Calculated properties

compound, symmetry, case, functional, result
PdSeS, "Pca21, No. 29", "(100) facet, 8.5 Å thin film", PBE, E_vac − E_CBM 5.02 eV
orthorhombic magnesium silicon nitride, "Pna21, No. 33", "(100) facet, 13.3 Å thin film", PBE, ionisation energy 4.79 eV